Calculated properties

LC-ωPBE-D3(BJ)/SMD//B3LYP-D4 predicts that the aqueous cleavage of the In-O bond of In(OH)2(H2O)-OIn(OH)2(H2O) (a cluster model of In2O3) by H2SO4 (3 further explicit waters, etchant at 1 mol/L, its parts already together, a path on which the metal first binds the new group) (remark: this method missed its lab check; the metal has fewer neighbors than in many solids, so may react far more easily than its film; the metal may hold too few waters; ωB97M-V's barriers on metals are below measured ones; forms with a further bridge, which can be much lower, were left out) has a Gibbs energy barrier at 25 °C (largest rise from the reactants or any minimum reached first) of 55.3 kJ/mol and a log10 of the Eyring rate per bond in s⁻¹ (25 °C, 1 mol/L of preassociated etchant) of 3.1. LC-ωPBE-D3(BJ)/SMD//B3LYP-D4 gives the aqueous In(OH)2(H2O)-SbH2 + HCl reaction (In–Sb cleavage, InSb cluster model) (microsolvated by 3 additional H2O, c(preassociated etchant) = 1 mol/L, entering ligand first adds to the metal center) (remark: this method missed its lab check; the metal has fewer neighbors than in many solids, so may react far more easily than its film; the metal may hold too few waters; ωB97M-V's barriers on metals are below measured ones) a Gibbs energy barrier at 25 °C (largest rise from the reactants or any minimum reached first) of 117.5 kJ/mol and a log10 of the Eyring rate per bond in s⁻¹ (25 °C, 1 mol/L of preassociated etchant) of -7.8. r2SCAN-D4/SMD//B3LYP-D4 predicts that the aqueous cleavage of the Si-O bond of Si(OSiH3)2(CH3)-OSiH3 (a cluster model of a low-k organosilicate) by water (helped by F⁻) (3 further explicit waters, etchant at 1 mol/L, associative path) (remark: this method missed its lab check) has a Gibbs energy barrier at 25 °C (largest rise from the reactants or any minimum reached first) of 100.8 kJ/mol and a log10 of the Eyring rate per bond in s⁻¹ (25 °C, 1 mol/L of etchant) of -4.9. LC-ωPBE-D3(BJ)/SMD//B3LYP-D4 gives the aqueous cleavage of the Ge-Si bond of GeH(SiH3)2-SiH3 (a cluster model of SiGe) by water (3 further explicit waters, in pure water, an alternative to the lowest path found, direct path with no adduct) (remark: this method missed its lab check; rough, as a constrained structure stands in for a saddle; ωB97M-V's barriers for Ge and SiGe are far above those from measured etch rates) a Gibbs energy barrier at 25 °C (largest rise from the reactants or any minimum reached first) of 216.8 kJ/mol. LC-ωPBE-D3(BJ)/SMD//B3LYP-D4 gives H3O⁺-assisted cleavage of the Ge–O bond by HF in water for the Ge(OH)3-OGeH3 cluster model of GeO2 (3 further explicit waters, etchant at 1 mol/L, its parts already together, a second alternative to the lowest path found, associative path) (remark: this method missed its lab check) a Gibbs energy barrier at 25 °C (largest rise from the reactants or any minimum reached first) of 45.3 kJ/mol. PBE0-D3(BJ)/SMD//B3LYP-D4 predicts that the aqueous cleavage of the Si-C bond of Si(OH)3-CH2Cl (a cluster model of a low-k film, as made or after a plasma) by water (associative mechanism in pure water, 3 extra explicit H2O, alternative to the lowest-energy path found) (remark: this method missed its lab check) has a Gibbs energy barrier at 25 °C (largest rise from the reactants or any minimum reached first) of 167.3 kJ/mol. LC-ωPBE-D3(BJ)/SMD//B3LYP-D4 gives the aqueous cleavage of the Ge-Ge bond of GeH(OH)2-GeH3 (a cluster model of germanium) by HF (3 further explicit waters, etchant at 1 mol/L, associative path) (remark: this method missed its lab check; ωB97M-V's barriers for Ge and SiGe are far above those from measured etch rates) a Gibbs energy barrier at 25 °C (largest rise from the reactants or any minimum reached first) of 159.9 kJ/mol and a log10 of the Eyring rate per bond in s⁻¹ (25 °C, 1 mol/L of etchant) of -15.2. PBE0-D3(BJ)/SMD//B3LYP-D4 predicts that the aqueous cleavage of the Sn-O bond of Sn(CH3)(OH)2-OSn(OH)2CH3 (a cluster model of a tin-oxo resist) by water (neat H₂O, hydrolytic route, 3 added explicit H₂O) (remark: this method missed its lab check; the metal has fewer neighbors than in many solids, so may react far more easily than its film; the metal may hold too few waters; ωB97M-V's barriers on metals are below measured ones; forms with a further bridge, which can be much lower, were left out) has a Gibbs energy barrier at 25 °C (largest rise from the reactants or any minimum reached first) of 19.4 kJ/mol and a log10 of the Eyring rate per bond in s⁻¹ (25 °C, in pure water) of 9.4. PBE0-D3(BJ)/SMD//B3LYP-D4 gives the cleavage of the Si-N bond in Si(NH2)(OH)2-NHSiH3 (a Si3N4 model cluster) by aqueous F⁻ (associative pathway, 3 additional explicit waters, etchant concentration 1 mol/L) (remark: this method missed its lab check; ωB97M-V's Si-N barriers are far below those from measured etch rates) a Gibbs energy barrier at 25 °C (largest rise from the reactants or any minimum reached first) of 65.3 kJ/mol and a log10 of the Eyring rate per bond in s⁻¹ (25 °C, 1 mol/L of etchant) of 1.3. PBE0-D3(BJ)/SMD//B3LYP-D4 predicts that the aqueous cleavage of the Si-C bond of Si(OH)3-CH3 (a cluster model of a low-k organosilicate) by H3PO4 (3 further explicit waters, etchant at 1 mol/L, dissociative path) (remark: this method missed its lab check) has a Gibbs energy barrier at 25 °C (largest rise from the reactants or any minimum reached first) of 158.8 kJ/mol and a log10 of the Eyring rate per bond in s⁻¹ (25 °C, 1 mol/L of etchant) of -15.0. LC-ωPBE-D3(BJ)/SMD//B3LYP-D4 predicts that the aqueous TiF3-OTi(OH)3 + HCl reaction (Ti–O cleavage, TiO2 cluster model) (microsolvated by 3 additional H2O, c(preassociated etchant) = 1 mol/L, entering ligand first adds to the metal center) (remark: this method missed its lab check; the metal has fewer neighbors than in many solids, so may react far more easily than its film; the metal may hold too few waters; ωB97M-V's barriers on metals are below measured ones; forms with a further bridge, which can be much lower, were left out) has a Gibbs energy barrier at 25 °C (largest rise from the reactants or any minimum reached first) of 56.7 kJ/mol and a log10 of the Eyring rate per bond in s⁻¹ (25 °C, 1 mol/L of preassociated etchant) of 2.9. ωB97M-V/C-PCM//B3LYP-D4 gives Y-O bond breaking by HF2⁻(aq) in Y2O3 modeled as an Y(OH)2(H2O)-OY(OH)2(H2O) cluster (microsolvated by 3 additional H2O, etchant at 1 M, associative route (new group binds the metal first), not the lowest identified) (remark: this method missed its lab check; the metal has fewer neighbors than in many solids, so may react far more easily than its film; the metal may hold too few waters; ωB97M-V's barriers on metals are below measured ones; forms with a further bridge, which can be much lower, were left out) a Gibbs energy barrier at 25 °C (largest rise from the reactants or any minimum reached first) of 66.5 kJ/mol. r2SCAN-D4/SMD//B3LYP-D4 gives the aqueous oxidation of the Si-H bond of SiH-H on an edge of a ten-atom cage cut from silicon and capped with H, as on a (100) face (a cluster model of silicon) by peracetic acid (stepwise oxidation mechanism, 3 additional explicit waters, etchant concentration 1 mol/L) (remark: this method missed its lab check) a Gibbs energy barrier at 25 °C (largest rise from the reactants or any minimum reached first) of 84.9 kJ/mol and a log10 of the Eyring rate per bond in s⁻¹ (25 °C, 1 mol/L of etchant) of -2.1. r2SCAN-D4/SMD//B3LYP-D4 predicts that the cleavage of the Si–O bond in the Sn silicate model cluster Si(OH)3-OSn(OH)3 by aqueous HF2⁻ (associative pathway, 3 additional explicit waters, etchant concentration 1 mol/L) (remark: this method missed its lab check; the metal has fewer neighbors than in many solids, so may react far more easily than its film; the metal may hold too few waters; forms with a further bridge, which can be much lower, were left out) has a Gibbs energy barrier at 25 °C (largest rise from the reactants or any minimum reached first) of 47.6 kJ/mol and a log10 of the Eyring rate per bond in s⁻¹ (25 °C, 1 mol/L of etchant) of 4.4. PBE0-D3(BJ)/SMD//B3LYP-D4 predicts that the aqueous oxidation of the Ge-Ge bond of Ge(GeH3)(OH)2-GeH3 (a cluster model of germanium) by peracetic acid with HF (3 extra waters included explicitly, relative to the preassociated etchant at 1 M, multistep oxidation path) (remark: this method missed its lab check; B3LYP-D4 and ωB97M-V disagree, so the saddle may be misplaced; ωB97M-V's barriers for Ge and SiGe are far above those from measured etch rates) has a Gibbs energy barrier at 25 °C (largest rise from the reactants or any minimum reached first) of 74.0 kJ/mol and a log10 of the Eyring rate per bond in s⁻¹ (25 °C, 1 mol/L of preassociated etchant) of -0.2. ωB97M-V/C-PCM//B3LYP-D4 predicts that the aqueous cleavage of the Zr-O bond of Zr(OH)3-OZr(OH)3 (a cluster model of ZrO2) by OH⁻ (3 further explicit waters, etchant at 1 mol/L, hydrolysis) (remark: this method missed its lab check; the metal has fewer neighbors than in many solids, so may react far more easily than its film; the metal may hold too few waters; ωB97M-V's barriers on metals are below measured ones; forms with a further bridge, which can be much lower, were left out) has a Gibbs energy barrier at 25 °C (largest rise from the reactants or any minimum reached first) of 57.7 kJ/mol and a log10 of the Eyring rate per bond in s⁻¹ (25 °C, 1 mol/L of etchant) of 2.7. ωB97M-V/SMD//B3LYP-D4 predicts that the aqueous cleavage of the Ga-O bond of Ga(OH)2(H2O)-OZn(OH)(H2O)2 (a cluster model of an oxide of In, Ga, Zn or Sn, such as IGZO or ITO) by HF2⁻ (3 additional explicit water molecules, 1 M etchant, pathway in which the metal first binds the incoming group) (remark: this method missed its lab check; the metal has fewer neighbors than in many solids, so may react far more easily than its film; the metal may hold too few waters; ωB97M-V's barriers on metals are below measured ones; forms with a further bridge, which can be much lower, were left out) has a Gibbs energy barrier at 25 °C (largest rise from the reactants or any minimum reached first, even off the path) of 28.2 kJ/mol and a log10 of the Eyring rate per bond in s⁻¹ (25 °C, 1 mol/L of etchant) of 7.9. ωB97M-V/SMD//B3LYP-D4 predicts that the hydrolytic cleavage by H3O⁺(aq) of the Si–O bond in Si(NHSiH3)2(OH)-OSiH3 (a molecular model of SiO_xN_y) (associative pathway, 3 additional explicit waters, etchant concentration 1 mol/L) (remark: this method missed its lab check) has a Gibbs energy barrier at 25 °C (largest rise from the reactants or any minimum reached first) of 60.5 kJ/mol, a log10 of the Eyring rate per bond in s⁻¹ (25 °C, 1 mol/L of etchant) of 2.2 and a log10 of the second-order Eyring rate constant per bond in L mol⁻¹ s⁻¹ (25 °C, dilute limit) of 2.2. LC-ωPBE-D3(BJ)/SMD//B3LYP-D4 predicts that the reaction in water in which HO2⁻ oxidizes the Ge-H bond of Ge(SiH3)F2-H (a molecular model of SiGe) (stepwise oxidation mechanism, 3 additional explicit waters, etchant concentration 1 mol/L) (remark: this method missed its lab check; ωB97M-V's barriers for Ge and SiGe are far above those from measured etch rates) has a Gibbs energy barrier at 25 °C (largest rise from the reactants or any minimum reached first, even off the path) of 147.6 kJ/mol and a log10 of the Eyring rate per bond in s⁻¹ (25 °C, 1 mol/L of etchant) of -13.1. DLPNO-CCSD(T)/CBS//B3LYP-D4 plus ωB97M-V/SMD solvation gives the SiF3-NH2 + H2O reaction in aqueous solution (Si–N cleavage, silicon nitride cluster model) (+3 explicit H2O, pure H2O, associative) (remark: this method missed its lab check; ωB97M-V's Si-N barriers are far below those from measured etch rates) a Gibbs energy barrier at 25 °C (largest rise from the reactants or any minimum reached first, even off the path) of 35.9 kJ/mol and a log10 of the Eyring rate per bond in s⁻¹ (25 °C, in pure water) of 6.5. ωB97M-V/SMD//B3LYP-D4 gives the aqueous cleavage of the In-O bond of In(OH)2(H2O)-OSn(OH)3 (a cluster model of an oxide of In, Ga, Zn or Sn, such as IGZO or ITO) by HF2⁻ (3 additional explicit water molecules, 1 M etchant, pathway in which the metal first binds the incoming group) (remark: this method missed its lab check; rough, as its top isn't a saddle; the metal has fewer neighbors than in many solids, so may react far more easily than its film; the metal may hold too few waters; ωB97M-V's barriers on metals are below measured ones; forms with a further bridge, which can be much lower, were left out) a Gibbs energy barrier at 25 °C (largest rise from the reactants or any minimum reached first) of 32.8 kJ/mol and a log10 of the Eyring rate per bond in s⁻¹ (25 °C, 1 mol/L of etchant) of 7.0. r2SCAN-D4/SMD//B3LYP-D4 predicts that the acid-hydrolytic rupture of the Si–N linkage of Si(NH2)2F-NH2 (a molecular model of silicon nitride) by H3O⁺ in aqueous media (+3 explicit H2O, 1 M etchant, associative route, 2nd alternative to the lowest route found) (remark: this method missed its lab check; ωB97M-V's Si-N barriers are far below those from measured etch rates) has a Gibbs energy barrier at 25 °C (largest rise from the reactants or any minimum reached first) of 52.5 kJ/mol. ωB97M-V/SMD//B3LYP-D4 gives the aqueous cleavage of the Zr-O bond of Zr(OH)3-OZr(OH)3 (a cluster model of ZrO2) by F⁻ (3 further explicit waters, etchant at 1 mol/L, a path on which the metal first binds the new group) (remark: this method missed its lab check; the metal has fewer neighbors than in many solids, so may react far more easily than its film; the metal may hold too few waters; ωB97M-V's barriers on metals are below measured ones; forms with a further bridge, which can be much lower, were left out) a Gibbs energy barrier at 25 °C (largest rise from the reactants or any minimum reached first, even off the path) of 53.9 kJ/mol and a log10 of the Eyring rate per bond in s⁻¹ (25 °C, 1 mol/L of etchant) of 3.3. PBE0-D3(BJ)/SMD//B3LYP-D4 gives the aqueous cleavage of the Si-N bond of Si(OH)F2-NHSiH3 (a cluster model of silicon nitride) by HF2⁻ (3 further explicit waters, etchant at 1 mol/L, associative path) (remark: this method missed its lab check; ωB97M-V's Si-N barriers are far below those from measured etch rates) a Gibbs energy barrier at 25 °C (largest rise from the reactants or any minimum reached first) of 26.4 kJ/mol and a log10 of the Eyring rate per bond in s⁻¹ (25 °C, 1 mol/L of etchant) of 8.2.